Within DFT (PBEsol), WZ InAs is found to have a bulk modulus of 55 GPa. When InAs (cubic, F-43m) is measured, the bulk modulus is 58 GPa.
CuAu3Ag6 (C2, no. 5) was studied in MACE-MPA-0 (machine-learned potential), where its bulk modulus equals 98 GPa.
Within MACE-MPA-0 (machine-learned potential), Nb8W2Mo (C2/m, no. 12) is found to have a bulk modulus of 214 GPa.
Ti2TaMoCo12 (Fmm2, no. 42) was studied in EAM (force field), where its bulk modulus equals 170 GPa.
Within SevenNet-0 (machine-learned potential), Hf2TiSi2 (P4/mbm, no. 127) is found to have a bulk modulus of 145 GPa.
Within EAM (force field), TiNiCo6 (Fm-3m, no. 225) is found to have a bulk modulus of 162 GPa.
MnFe6Ge6 (P6/mmm, no. 191) was studied in r2SCAN meta-GGA (remark: doubtful), where its bulk modulus equals 126 GPa.
Sc3RhCu2 (P-3m1, no. 164) was studied in DFT (PBEsol), where its bulk modulus equals 114 GPa.
InGaAl2P2SbAs (Cm, no. 8) was studied in DFT (PBEsol), where its bulk modulus equals 66 GPa.
Within MACE-MPA-0 (machine-learned potential), Cd2Zn3Hg3S6Se2 (P1, no. 1) is found to have a bulk modulus of 52 GPa.
Within DFT (PBEsol), Cr2TaNbC4 (R-3m, no. 166) is found to have a bulk modulus of 288 GPa.
Within DFT (PBEsol), Ti2WAl (P4/mmm, no. 123) is found to have a bulk modulus of 153 GPa.
Sc3HfPd4 (R-3m, no. 166) was studied in SevenNet-0 (machine-learned potential), where its bulk modulus equals 117 GPa.
Fe2PtAu (P4/mmm, no. 123) was studied in SevenNet-l3i5 (machine-learned potential), where its bulk modulus equals 261 GPa.
V3Cr3Pd2 (R32, no. 155) was studied in r2SCAN meta-GGA (remark: doubtful), where its bulk modulus equals 133 GPa.
CsKPdH6 (F-43m, no. 216) was studied in DFT (PBEsol), where its bulk modulus equals 15 GPa.
Within PET-OMat-S (machine-learned potential), ordered Ta0.2Nb0.8Mn (P4/mmm, no. 123) is found to have a bulk modulus of 212 GPa.
Li2AcBS4 (I-42m, no. 121) was studied in DFT (PBEsol), where its bulk modulus equals 68 GPa.
Within MACE-MPA-0 (machine-learned potential), Pb2ZnSnSe2Te2 (P-1) is found to have a bulk modulus of 38 GPa.
Zn2CuAg12 (Immm) was studied in MACE-MPA-0 (machine-learned potential), where its bulk modulus equals 82 GPa.
Within PET-OMAD-S (machine-learned potential), CaPd4Zn2 (I4/mmm, no. 139) is found to have a bulk modulus of 123 GPa.
Within DFT (PBEsol), Co3Ni4Cu (P4mm, no. 99) is found to have a bulk modulus of 224 GPa.
Within PET-OMAD-S (machine-learned potential), MgSc5N6 (C2/m, no. 12) is found to have a bulk modulus of 194 GPa.
Within DFT (PBEsol), Ti6CuAl2 (P-62m, no. 189) is found to have a bulk modulus of 127 GPa.
ScCoRhSn (Pmmm) was studied in DFT (PBEsol), where its bulk modulus equals 156 GPa.
Within EAM (force field), W2CoPt (I4/mmm, no. 139) is found to have a bulk modulus of 201 GPa.
Cd3Zn4SSe6 (Cm, no. 8) was studied in PET-OMat-S (machine-learned potential), where its bulk modulus equals 51 GPa.
Within PET-OMat-S (machine-learned potential), Cu2SiSe4 (I-42m) is found to have a bulk modulus of 36 GPa.
La4Ag2O (I4/mmm, no. 139) was studied in DFT (PBEsol), where its bulk modulus equals 65 GPa.
Within SevenNet-0 (machine-learned potential), YTi2Co2 (I4/mmm, no. 139) (remark: doubtful: it relaxed to a cell whose proportions differ from the given one's by over 8%) is found to have a bulk modulus of 126 GPa.
Within PET-MAD-S 1.6 (machine-learned potential), ordered AlAs0.6Sb0.4 (R3m, no. 160) is found to have a bulk modulus of 59 GPa.
Within HSE06 hybrid DFT, LaCu2Si2 (Fmmm, no. 69) is found to have a bulk modulus of 108 GPa.